First-principles data

formula  symmetry  system  theory  result
Hf2ZrS5Se  Cm  sheet, 2 layers  PBE+D3(BJ)  ionization potential 6.05 eV
InScO3  #148  -  LDA  reciprocal of the direction-averaged inverse hole effective mass 1.807 m_e